First-principles data

formula, space group, method, electronic density of states near the Fermi level (within about 0.4 eV) [states/eV per atom]
Sc4Zr2ZnGaC2, I4/mmm, r²SCAN+SOC, 0.344